{"compound": "[WCl2(OH)3(H2O)]- in aqueous media", "system": "triplet state, octahedral geometry", "method": "ωB97M-V/SMD//B3LYP-D4 with no outer waters", "lowest Wiberg bond order from W to Cl": 0.52, "highest Wiberg bond order from W to Cl": 0.55, "lowest Wiberg bond order from W to hydroxide": 0.72, "highest Wiberg bond order from W to hydroxide": 0.84, "Wiberg bond order from W to water": 0.25}